r2SCAN meta-GGA predicts that Ge5SeS5 in #1 (remark: doubtful: it includes the strain energy of another functional's geometry) has a Ge5Se6–Ge5S6 mixing energy (C2/m endmembers as reference) of 2.915 meV per atom.